Relaxed structures from a DFT study of interstitial H near the interface of SiO2 on the polar faces of 4H-SiC (model 3)

They can include metastable forms and reference structures, such as a clean host or a free molecule. Learned potentials proposed many of the starting structures, and made any amorphous part.

A periodic cell (C91H9O62Si119, charge +1), relaxed in r2SCAN:
281
Lattice="11.0972 0 0 -0.4268 11.089 0 -0.2774 0.1456 26.3739" pbc="T T T"
C 4.106 4.505 0.591
C 3.255 7.492 0.571
C 8.014 0.797 0.674
C 5.008 1.533 0.68
C 1.932 2.198 0.745
C 10.107 3.021 0.724
C 7.116 3.768 0.667
C 1.134 5.229 0.731
C 6.292 6.714 0.747
C 5.49 9.654 0.663
C -0.003 0.061 0.752
C 9.276 5.973 0.781
C 0.309 8.178 0.776
C 8.487 8.989 0.802
C 2.387 10.417 0.814
Si 3.7 2.765 1.223
Si 9.738 1.287 1.294
Si 6.713 2.039 1.309
Si 0.699 3.514 1.336
Si 8.826 4.252 1.321
Si 5.831 4.988 1.299
Si 2.846 5.745 1.256
Si 8.007 7.207 1.336
Si 4.993 7.946 1.293
Si 4.17 10.893 1.265
Si -0.127 6.459 1.362
Si 2.007 8.658 1.358
Si 10.201 9.438 1.408
Si 7.153 10.188 1.367
Si 1.613 0.556 1.63
C 3.699 2.767 3.149
C 9.708 1.283 3.2
C 6.705 2.027 3.19
C 0.726 3.505 3.221
C 8.833 4.243 3.209
C 5.839 4.986 3.184
C 2.865 5.737 3.164
C -0.118 6.465 3.241
C 7.996 7.223 3.218
C 4.989 7.947 3.185
C 2.018 8.674 3.241
C 7.145 10.168 3.231
C 4.144 10.894 3.178
C 10.154 9.431 3.273
C 1.592 0.549 3.405
Si 6.279 0.303 3.842
Si 8.415 2.518 3.839
Si 5.415 3.263 3.815
Si 2.438 4.009 3.823
Si 7.555 5.481 3.834
Si 4.563 6.221 3.825
Si 6.702 8.436 3.845
Si 3.327 1.055 3.881
Si 0.289 1.804 3.909
Si 10.543 4.744 3.859
Si 1.591 6.949 3.864
Si 9.704 7.699 3.877
Si 3.722 9.174 3.852
Si 0.746 9.887 3.942
Si 8.857 10.658 3.873
C 6.281 0.298 5.731
C 8.417 2.517 5.731
C 5.422 3.261 5.711
C 2.443 4.005 5.723
C 10.553 4.744 5.748
C 7.559 5.481 5.726
C 4.568 6.222 5.719
C 6.702 8.432 5.734
C 3.72 9.178 5.745
C 3.31 1.05 5.762
C 0.302 1.793 5.781
C 1.593 6.957 5.753
C 9.7 7.7 5.762
C 0.742 9.905 5.809
C 8.85 10.652 5.759
Si 6.703 2.027 6.349
Si 5.847 4.989 6.347
Si 1.592 0.557 6.405
Si 9.694 1.289 6.385
Si 3.723 2.779 6.367
Si 0.74 3.52 6.385
Si 8.845 4.249 6.358
Si 2.869 5.726 6.373
Si -0.113 6.47 6.388
Si 7.989 7.205 6.368
Si 4.995 7.94 6.369
Si 2.023 8.674 6.408
Si 10.124 9.419 6.412
Si 7.136 10.152 6.37
Si 4.153 10.898 6.381
C 6.703 2.022 8.228
C 3.716 2.776 8.246
C 8.854 4.252 8.235
C 5.845 4.989 8.231
C 7.996 7.207 8.248
C 1.588 0.558 8.294
C 9.699 1.284 8.256
C 0.744 3.517 8.271
C 2.865 5.728 8.261
C -0.107 6.479 8.275
C 4.992 7.937 8.255
C 2.018 8.679 8.294
C 10.128 9.423 8.299
C 7.139 10.144 8.254
C 4.145 10.895 8.26
Si 7.138 3.757 8.836
Si 10.972 0.061 8.932
Si 7.99 0.786 8.864
Si 4.986 1.54 8.872
Si 2.023 2.287 8.92
Si 10.129 3.008 8.877
Si 4.136 4.493 8.888
Si 1.163 5.243 8.914
Si 9.282 5.983 8.883
Si 6.29 6.716 8.869
Si 3.289 7.442 8.923
Si 0.312 8.2 8.946
Si 8.426 8.919 8.921
Si 5.427 9.661 8.885
Si 2.44 10.405 8.918
C 7.985 0.774 10.735
C 7.144 3.759 10.699
C 6.299 6.719 10.746
C 10.966 0.069 10.841
C 4.977 1.539 10.755
C 2.027 2.292 10.827
C 10.131 2.997 10.755
C 4.128 4.494 10.78
C 1.158 5.246 10.812
C 9.3 5.987 10.767
C 3.281 7.437 10.832
C 8.438 8.909 10.833
C 5.425 9.654 10.768
C 2.437 10.41 10.811
C 0.319 8.214 10.865
Si 6.704 2.026 11.287
Si 8.862 4.251 11.315
Si 5.857 4.989 11.31
Si 1.589 0.564 11.443
Si 9.649 1.297 11.43
Si 0.722 3.52 11.416
Si 8.006 7.163 11.439
Si 5.005 7.924 11.394
Si 7.137 10.142 11.389
Si 4.153 10.895 11.393
Si 3.743 2.784 11.47
Si 2.855 5.706 11.477
Si -0.104 6.483 11.466
Si 2.032 8.701 11.495
Si 10.132 9.442 11.518
C 6.699 2.006 13.097
C 8.89 4.262 13.137
C 5.84 4.995 13.127
C 1.59 0.596 13.327
C 0.693 3.526 13.297
C 5.011 7.89 13.268
C 7.123 10.118 13.263
C 4.173 10.891 13.277
C 9.597 1.307 13.356
C 3.776 2.79 13.45
C 2.849 5.684 13.437
C -0.078 6.495 13.386
C 8.011 7.119 13.367
C 2.064 8.729 13.433
C 10.139 9.467 13.481
Si 6.306 0.341 13.772
Si 0.223 1.803 13.848
Si 6.724 8.361 13.848
Si 3.345 1.033 13.92
Si 8.268 2.662 13.864
Si 5.631 3.309 13.894
Si 10.499 4.768 13.889
Si 7.52 5.274 13.886
Si 4.617 6.148 13.865
Si 2.373 3.923 14.045
Si 1.635 7.003 14.037
Si 9.699 7.691 14.021
Si 3.838 9.169 13.968
Si 8.763 10.667 13.998
Si 0.791 10.001 14.073
C 7.148 3.737 15.114
O 6.425 0.555 15.39
O 3.41 0.858 15.546
O 0.079 1.872 15.463
O 10.204 4.839 15.524
O 4.836 5.949 15.479
H 9.686 7.659 15.504
O 6.686 8.263 15.476
O 4.204 9.151 15.604
O 8.443 10.676 15.635
O 2.037 3.647 15.683
O 1.762 7.195 15.678
O 1.003 10.25 15.723
H 7.155 3.732 16.199
Si 7.092 11.099 16.445
Si 1.003 2.655 16.527
Si 5.529 8.753 16.499
Si 2.387 0.178 16.596
Si 10.507 4.891 17.106
Si 4.699 6.052 17.074
Si 1.859 6.756 17.23
O 1.693 1.454 17.349
O 6.28 9.958 17.289
O 7.9 1.207 17.447
O -0.005 3.438 17.524
O 0.575 5.887 17.525
O 3.167 5.866 17.503
O 5.192 7.54 17.517
O 5.512 4.869 17.798
O 2.723 10.545 17.816
O 9.313 5.497 18.032
O 1.837 7.865 18.416
Si 7.607 1.671 18.936
O 7.051 3.183 19.015
Si 5.735 4.108 19.198
Si 9.636 6.28 19.439
O 10.514 7.663 19.433
Si 2.601 10.534 19.423
O 4.483 3.171 19.628
O 6.557 0.681 19.693
Si 0.922 8.224 19.711
O 9.016 1.605 19.75
O 3.855 9.616 19.911
O 1.178 9.835 19.862
O 8.194 6.687 20.025
O 3.096 0.927 20.098
O 5.995 5.214 20.347
O 10.435 5.187 20.356
O 5.895 7.871 20.513
Si 3.883 2.182 20.767
Si 6.784 6.551 20.786
Si 4.793 8.932 21.032
O 1.362 7.628 21.172
Si 6.306 0.593 21.299
Si 9.075 1.702 21.344
O 5.078 1.562 21.683
O 2.951 3.038 21.77
O 9.443 3.179 21.817
Si 10.377 4.499 21.81
O 5.594 10.157 21.759
O 10.158 0.656 21.988
O 7.666 1.181 21.988
O 3.824 8.135 22.046
O 2.807 5.698 22.093
Si 2.482 7.274 22.285
O 0.712 4.127 22.43
O 7.115 6.385 22.37
Si 2.313 4.25 22.62
O 9.657 5.543 22.79
O 8.665 9.621 23.226
Si 8.262 5.986 23.423
Si 9.345 11.055 23.371
H 0.56 10.525 23.591
O 2.009 7.628 23.842
O -0.155 10.961 24.085
O 2.705 4.185 24.207
O 8.678 7.28 24.29
Si 8.012 8.71 24.425
O 9.081 0.833 24.505
O 7.765 4.917 24.498
O 6.412 8.587 24.52
O 7.173 2.432 24.65
O 5.276 4.124 24.6
O 6.004 11.085 24.649
O 4.067 6.411 24.737
O 3.937 9.136 24.68
Si 3.163 7.736 25.042
Si 3.915 4.826 25.101
Si 7.595 1 25.211
Si 6.756 3.877 25.191
Si 5.373 9.677 25.189
Si 0.782 0.44 25.651
O 1.306 1.999 25.67
O 1.688 10.572 25.743
O 8.513 9.444 25.765
H 4.745 1.67 25.955
H 9.858 3.192 26
H 0.799 5.364 26.006
H 6.032 6.852 26.026
H 9.036 6.125 26.067
H 0.02 8.321 26.052

A periodic cell (C91H9O62Si119, net moment 1 μB), relaxed in r2SCAN:
281
Lattice="11.0972 0 0 -0.4268 11.089 0 -0.2774 0.1456 26.3739" pbc="T T T"
C 3.231 7.519 0.534
C 4.082 4.519 0.595
C 5.449 9.674 0.645
C 2.306 10.5 0.57
C 7.954 0.815 0.703
C 4.973 1.567 0.684
C 1.959 2.208 0.735
C 10.069 3.026 0.727
C 7.09 3.779 0.673
C 1.103 5.247 0.712
C 9.238 5.985 0.791
C 6.257 6.724 0.752
C 0.24 8.204 0.755
C 8.417 8.976 0.861
C 10.938 0.067 1.01
Si 2.817 5.77 1.234
Si 1.954 8.749 1.211
Si 4.086 10.92 1.195
Si 9.648 1.313 1.338
Si 6.672 2.051 1.314
Si 3.682 2.79 1.264
Si 0.685 3.507 1.283
Si 8.798 4.262 1.322
Si 5.804 4.998 1.297
Si -0.16 6.478 1.345
Si 4.963 7.967 1.278
Si 7.963 7.207 1.357
Si 7.102 10.207 1.381
Si 1.54 0.553 1.487
Si 10.118 9.425 1.461
C 2.841 5.758 3.148
C 4.112 10.912 3.138
C 9.663 1.308 3.245
C 6.676 2.047 3.202
C 3.688 2.791 3.172
C 0.711 3.511 3.189
C 8.809 4.256 3.215
C 5.816 4.999 3.188
C -0.143 6.479 3.23
C 7.965 7.228 3.237
C 4.962 7.964 3.175
C 1.991 8.714 3.153
C 7.11 10.182 3.246
C 1.57 0.555 3.323
C 10.117 9.426 3.321
Si 6.241 0.319 3.83
Si 3.289 1.063 3.844
Si 5.394 3.279 3.825
Si 2.415 4.026 3.808
Si 10.53 4.749 3.84
Si 7.531 5.491 3.84
Si 4.54 6.238 3.813
Si 1.57 6.986 3.816
Si 6.673 8.449 3.846
Si 3.687 9.197 3.81
Si 0.278 1.803 3.875
Si 8.383 2.538 3.857
Si 9.677 7.698 3.889
Si 0.728 9.912 3.904
Si 8.825 10.67 3.886
C 6.257 0.311 5.729
C 3.289 1.06 5.742
C 8.396 2.531 5.747
C 5.407 3.275 5.721
C 2.425 4.021 5.716
C 10.541 4.751 5.739
C 7.542 5.489 5.734
C 4.552 6.234 5.714
C 1.578 6.979 5.726
C 6.683 8.442 5.739
C 3.7 9.191 5.721
C 0.292 1.799 5.764
C 9.682 7.702 5.774
C 0.729 9.919 5.79
C 8.828 10.661 5.771
Si 5.83 5.001 6.347
Si 1.579 0.566 6.389
Si 9.682 1.3 6.378
Si 6.684 2.037 6.352
Si 3.704 2.788 6.354
Si 0.727 3.526 6.372
Si 8.832 4.261 6.357
Si 2.851 5.743 6.355
Si -0.123 6.478 6.375
Si 7.971 7.213 6.37
Si 4.974 7.954 6.357
Si 2.007 8.69 6.389
Si 10.113 9.428 6.402
Si 7.115 10.164 6.369
Si 4.13 10.909 6.365
C 6.693 2.029 8.234
C 3.706 2.782 8.241
C 8.848 4.262 8.238
C 5.836 4.999 8.234
C 1.581 0.564 8.288
C 9.693 1.293 8.256
C 0.736 3.523 8.265
C 2.856 5.738 8.253
C -0.111 6.486 8.27
C 7.987 7.215 8.253
C 4.981 7.947 8.251
C 2.01 8.688 8.286
C 10.122 9.431 8.296
C 7.128 10.153 8.257
C 4.134 10.902 8.254
Si 7.132 3.765 8.836
Si 10.967 0.069 8.927
Si 7.984 0.794 8.863
Si 4.977 1.546 8.87
Si 2.015 2.292 8.913
Si 10.124 3.015 8.874
Si 4.126 4.5 8.88
Si 1.158 5.249 8.907
Si 9.278 5.992 8.88
Si 6.281 6.726 8.867
Si 3.281 7.45 8.916
Si 0.308 8.207 8.94
Si 8.419 8.929 8.919
Si 5.417 9.669 8.884
Si 2.434 10.412 8.914
C 7.986 0.779 10.738
C 7.145 3.763 10.701
C 6.299 6.725 10.747
C 10.967 0.074 10.841
C 4.976 1.542 10.758
C 2.027 2.296 10.825
C 10.132 3.002 10.755
C 4.128 4.498 10.777
C 1.16 5.249 10.811
C 9.303 5.993 10.767
C 3.282 7.441 10.832
C 8.438 8.916 10.836
C 5.425 9.659 10.773
C 2.441 10.414 10.815
C 0.321 8.219 10.865
Si 6.705 2.029 11.29
Si 8.865 4.256 11.314
Si 5.858 4.994 11.307
Si 1.592 0.567 11.442
Si 9.651 1.301 11.43
Si 0.724 3.523 11.414
Si 8.008 7.169 11.437
Si 5.006 7.926 11.398
Si 7.137 10.149 11.396
Si 4.159 10.9 11.403
Si 3.743 2.788 11.467
Si 2.858 5.709 11.476
Si -0.1 6.488 11.466
Si 2.035 8.705 11.498
Si 10.136 9.447 11.517
C 6.706 2.007 13.102
C 8.9 4.266 13.139
C 5.85 4.994 13.124
C 1.6 0.597 13.328
C 0.7 3.526 13.297
C 5.021 7.888 13.276
C 7.132 10.122 13.275
C 4.19 10.893 13.295
C 9.604 1.308 13.359
C 3.783 2.792 13.449
C 2.862 5.682 13.441
C -0.066 6.498 13.389
C 8.021 7.121 13.364
C 2.076 8.729 13.44
C 10.151 9.47 13.483
Si 6.325 0.348 13.804
Si 0.232 1.802 13.848
Si 3.355 1.036 13.924
Si 8.276 2.665 13.866
Si 5.64 3.311 13.895
Si 10.51 4.77 13.893
Si 7.529 5.277 13.885
Si 4.631 6.142 13.877
Si 6.735 8.361 13.851
Si 2.38 3.921 14.048
Si 1.651 6.999 14.045
Si 9.71 7.693 14.021
Si 3.852 9.168 13.981
Si 8.775 10.667 14.008
Si 0.805 10.002 14.079
C 7.159 3.74 15.114
O 6.49 0.588 15.424
O 3.424 0.868 15.549
O 0.091 1.86 15.462
O 10.225 4.842 15.528
O 4.873 5.918 15.487
H 9.694 7.659 15.504
O 6.708 8.254 15.476
O 4.229 9.142 15.616
O 8.472 10.666 15.646
O 2.042 3.637 15.684
O 1.802 7.171 15.685
O 1.03 10.247 15.727
H 7.168 3.733 16.2
Si 1.011 2.641 16.531
Si 5.556 8.737 16.509
Si 7.141 11.099 16.491
Si 2.414 0.175 16.606
Si 10.537 4.884 17.113
Si 4.764 6.008 17.092
Si 1.916 6.722 17.237
O 6.302 9.946 17.294
O 1.705 1.444 17.354
O -0.008 3.416 17.521
O 0.641 5.839 17.527
O 3.227 5.831 17.509
O 5.242 7.508 17.515
O 8.011 1.134 17.552
O 5.593 4.829 17.816
O 2.77 10.554 17.815
O 9.357 5.508 18.035
O 1.892 7.84 18.409
Si 7.751 1.608 19.059
O 7.188 3.134 19.062
Si 5.859 4.057 19.219
O 10.572 7.648 19.412
Si 2.663 10.529 19.43
Si 9.671 6.282 19.452
O 4.61 3.122 19.654
Si 0.974 8.216 19.703
O 6.653 0.647 19.78
O 1.237 9.824 19.84
O 9.128 1.474 19.924
O 3.913 9.596 19.893
O 8.232 6.735 20.004
O 3.189 0.914 20.11
O 6.098 5.19 20.348
O 10.416 5.176 20.389
O 5.919 7.85 20.498
Si 3.978 2.156 20.805
Si 6.839 6.555 20.784
Si 4.83 8.916 21.034
O 1.4 7.606 21.155
Si 6.395 0.559 21.389
Si 9.202 1.598 21.544
O 5.165 1.546 21.735
O 3.026 3.044 21.758
Si 10.378 4.464 21.841
O 5.612 10.121 21.803
O 9.44 3.156 21.864
O 3.85 8.118 22.032
O 7.755 1.08 22.106
O 2.839 5.681 22.076
O 10.357 0.741 22.301
Si 2.511 7.254 22.273
O 0.744 4.104 22.394
O 7.176 6.417 22.364
Si 2.341 4.231 22.603
O 9.681 5.506 22.845
Si 8.29 6.009 23.45
O 8.965 9.691 23.41
Si 9.773 11.076 23.739
O 2.063 7.602 23.834
H 3.047 10.661 23.897
O 3.079 0.415 24.151
O 2.7 4.196 24.197
O 8.732 7.295 24.305
O 7.709 4.974 24.518
O 6.528 8.646 24.504
Si 8.148 8.767 24.455
O 0.103 10.874 24.499
O 5.261 4.051 24.614
O 4.017 9.1 24.637
O 9.187 0.837 24.674
O 7.264 2.456 24.659
O 4.123 6.379 24.737
O 6.049 11.116 24.66
Si 3.219 7.704 25.02
Si 3.918 4.795 25.102
Si 7.669 1.012 25.224
Si 6.757 3.871 25.194
Si 5.446 9.689 25.174
Si 1.895 0.353 25.257
O 1.611 1.933 25.693
O 8.543 9.433 25.865
H 4.711 1.739 25.959
H 9.791 3.152 26.002
H 0.774 5.404 25.986
H 6.03 6.86 26.032
H -0.129 8.377 26.035
H 8.981 6.144 26.077

A periodic cell (C91H9O62Si119, net moment 1 μB), relaxed in r2SCAN:
281
Lattice="11.0972 0 0 -0.4268 11.089 0 -0.2774 0.1456 26.3739" pbc="T T T"
C 3.233 7.512 0.529
C 4.08 4.515 0.6
C 5.45 9.68 0.635
C 2.312 10.505 0.558
C 7.958 0.818 0.7
C 4.975 1.569 0.69
C 1.955 2.215 0.748
C 10.071 3.028 0.729
C 7.089 3.779 0.673
C 1.103 5.247 0.714
C 6.258 6.725 0.747
C 9.239 5.986 0.789
C 0.241 8.206 0.752
C 8.42 8.977 0.859
C 10.94 0.067 1.009
Si 2.817 5.77 1.235
Si 1.959 8.748 1.2
Si 4.092 10.92 1.192
Si 9.65 1.314 1.338
Si 6.674 2.052 1.316
Si 3.682 2.79 1.271
Si 0.683 3.512 1.293
Si 8.799 4.263 1.321
Si 5.804 5 1.296
Si -0.159 6.48 1.345
Si 4.964 7.971 1.268
Si 7.963 7.209 1.353
Si 7.102 10.208 1.374
Si 1.541 0.554 1.487
Si 10.119 9.426 1.46
C 2.842 5.758 3.149
C 1.993 8.716 3.147
C 4.113 10.913 3.136
C 9.664 1.309 3.244
C 6.678 2.047 3.203
C 3.689 2.791 3.177
C 0.711 3.513 3.195
C 8.81 4.257 3.215
C 5.817 5 3.187
C -0.142 6.48 3.229
C 7.966 7.229 3.234
C 4.964 7.965 3.169
C 7.111 10.182 3.241
C 1.572 0.554 3.323
C 10.119 9.427 3.32
Si 6.242 0.319 3.827
Si 3.29 1.062 3.844
Si 5.396 3.28 3.826
Si 2.415 4.027 3.811
Si 10.53 4.751 3.841
Si 7.532 5.493 3.838
Si 4.541 6.24 3.81
Si 1.571 6.988 3.814
Si 6.674 8.45 3.842
Si 3.689 9.197 3.806
Si 0.279 1.803 3.875
Si 8.384 2.539 3.856
Si 9.678 7.699 3.888
Si 0.73 9.912 3.902
Si 8.825 10.67 3.884
C 6.258 0.311 5.728
C 3.29 1.059 5.743
C 8.397 2.532 5.747
C 5.408 3.275 5.721
C 2.426 4.021 5.717
C 10.541 4.752 5.74
C 7.542 5.49 5.734
C 4.553 6.234 5.712
C 1.579 6.98 5.724
C 6.684 8.443 5.736
C 3.7 9.191 5.719
C 0.293 1.799 5.764
C 9.682 7.702 5.773
C 0.73 9.918 5.788
C 8.829 10.662 5.77
Si 5.831 5.001 6.346
Si 1.58 0.565 6.388
Si 9.683 1.3 6.377
Si 6.685 2.037 6.351
Si 3.705 2.788 6.354
Si 0.727 3.526 6.372
Si 8.832 4.261 6.357
Si 2.852 5.744 6.354
Si -0.122 6.479 6.374
Si 7.971 7.214 6.368
Si 4.975 7.955 6.355
Si 2.009 8.69 6.388
Si 10.113 9.428 6.401
Si 7.116 10.164 6.367
Si 4.131 10.908 6.364
C 6.694 2.029 8.233
C 3.707 2.782 8.241
C 8.848 4.262 8.238
C 5.837 4.999 8.233
C 1.581 0.563 8.288
C 9.694 1.292 8.255
C 0.737 3.523 8.265
C 2.856 5.738 8.252
C -0.111 6.485 8.27
C 7.987 7.215 8.252
C 4.982 7.947 8.25
C 2.011 8.687 8.285
C 10.122 9.431 8.296
C 7.129 10.153 8.256
C 4.135 10.902 8.253
Si 7.132 3.764 8.835
Si 10.967 0.068 8.927
Si 7.985 0.793 8.862
Si 4.978 1.545 8.869
Si 2.016 2.291 8.912
Si 10.124 3.014 8.874
Si 4.127 4.5 8.879
Si 1.158 5.249 8.907
Si 9.278 5.992 8.879
Si 6.281 6.725 8.866
Si 3.282 7.45 8.915
Si 0.308 8.207 8.939
Si 8.42 8.928 8.918
Si 5.418 9.669 8.883
Si 2.435 10.412 8.912
C 7.986 0.778 10.737
C 7.145 3.762 10.701
C 6.299 6.724 10.746
C 10.968 0.073 10.841
C 4.977 1.541 10.757
C 2.027 2.295 10.825
C 10.132 3.001 10.755
C 4.129 4.497 10.776
C 1.161 5.248 10.811
C 9.303 5.992 10.766
C 3.282 7.441 10.831
C 8.439 8.916 10.835
C 5.426 9.657 10.773
C 2.441 10.413 10.814
C 0.322 8.218 10.864
Si 6.705 2.028 11.289
Si 8.866 4.255 11.314
Si 5.858 4.992 11.306
Si 1.592 0.566 11.442
Si 9.652 1.3 11.43
Si 0.724 3.522 11.414
Si 8.008 7.168 11.436
Si 5.007 7.925 11.397
Si 7.138 10.147 11.395
Si 4.159 10.898 11.402
Si 3.744 2.787 11.466
Si 2.858 5.708 11.475
Si -0.099 6.487 11.465
Si 2.036 8.704 11.496
Si 10.136 9.446 11.517
C 6.707 2.005 13.101
C 8.901 4.265 13.139
C 5.851 4.993 13.123
C 1.601 0.595 13.328
C 0.701 3.524 13.297
C 5.021 7.886 13.275
C 7.132 10.12 13.275
C 4.19 10.891 13.294
C 9.605 1.307 13.36
C 3.784 2.79 13.449
C 2.862 5.681 13.44
C -0.066 6.496 13.389
C 8.021 7.12 13.364
C 2.076 8.727 13.439
C 10.151 9.469 13.485
Si 6.325 0.347 13.803
Si 0.233 1.8 13.848
Si 3.356 1.034 13.923
Si 8.277 2.663 13.865
Si 5.641 3.31 13.895
Si 10.511 4.768 13.893
Si 7.53 5.275 13.884
Si 4.631 6.14 13.876
Si 6.735 8.36 13.85
Si 2.382 3.919 14.046
Si 1.651 6.998 14.043
Si 9.71 7.691 14.021
Si 3.851 9.166 13.979
Si 8.774 10.666 14.009
Si 0.805 9.999 14.078
C 7.159 3.739 15.114
O 6.484 0.585 15.423
O 3.426 0.864 15.549
O 0.094 1.857 15.463
O 10.228 4.837 15.529
O 4.874 5.913 15.487
H 9.694 7.656 15.504
O 6.707 8.252 15.476
O 4.227 9.139 15.615
O 8.469 10.669 15.648
O 2.046 3.633 15.683
O 1.802 7.17 15.684
O 1.032 10.244 15.727
H 7.168 3.73 16.2
Si 1.016 2.637 16.53
Si 5.554 8.734 16.507
Si 7.134 11.097 16.49
Si 2.417 0.17 16.605
Si 10.542 4.879 17.113
Si 4.761 6.006 17.09
Si 1.916 6.722 17.235
O 6.298 9.943 17.294
O 1.709 1.44 17.354
O 0.001 3.413 17.523
O 0.64 5.841 17.526
O 3.224 5.826 17.506
O 5.239 7.505 17.514
O 7.993 1.133 17.555
O 5.585 4.827 17.823
O 2.773 10.548 17.816
O 9.362 5.495 18.039
O 1.896 7.84 18.406
Si 7.732 1.603 19.063
O 7.173 3.13 19.07
Si 5.855 4.066 19.229
O 10.578 7.645 19.409
Si 2.659 10.524 19.43
Si 9.673 6.283 19.45
O 4.597 3.145 19.684
Si 0.979 8.21 19.703
O 6.628 0.651 19.789
O 1.235 9.82 19.84
O 9.11 1.462 19.922
O 3.907 9.6 19.909
O 8.232 6.746 19.982
O 3.181 0.917 20.099
O 6.105 5.199 20.353
O 10.406 5.186 20.408
O 5.927 7.862 20.475
Si 3.972 2.149 20.804
Si 6.845 6.572 20.773
Si 4.83 8.906 21.038
O 1.411 7.594 21.149
Si 6.385 0.544 21.399
Si 9.188 1.594 21.542
O 5.14 1.523 21.751
O 3.012 2.984 21.81
Si 10.362 4.458 21.85
O 5.617 10.106 21.809
O 9.418 3.154 21.851
O 3.87 8.069 22.019
O 7.744 1.076 22.109
O 2.831 5.65 22.06
O 10.355 0.751 22.293
O 7.192 6.444 22.349
Si 2.519 7.232 22.269
O 0.731 4.08 22.392
Si 2.325 4.216 22.608
O 9.67 5.479 22.877
O 9.002 9.691 23.412
Si 8.28 6.02 23.454
H 3.236 1.142 23.608
Si 9.794 11.085 23.734
O 2.072 7.559 23.829
O 3.168 0.404 24.222
O 2.689 4.172 24.201
O 8.741 7.302 24.305
O 7.648 5.01 24.516
O 6.549 8.674 24.493
Si 8.165 8.778 24.453
O 0.146 10.907 24.462
O 5.239 3.99 24.626
O 4.042 9.049 24.639
O 9.202 0.831 24.675
O 7.304 2.471 24.656
O 4.127 6.345 24.733
O 6.049 11.135 24.656
Si 3.232 7.684 25.012
Si 3.912 4.772 25.109
Si 7.679 1.015 25.22
Si 6.749 3.867 25.196
Si 5.435 9.699 25.153
Si 1.918 0.374 25.26
O 1.582 1.946 25.707
O 8.562 9.435 25.867
H 4.718 1.74 25.966
H 9.798 3.154 26.005
H 0.772 5.402 25.989
H 6.033 6.861 26.027
H -0.13 8.376 26.033
H 8.983 6.145 26.074
